First-principles data

1. GeSi2N4 (P21/m): r²SCAN theoretical band gap 4.2 eV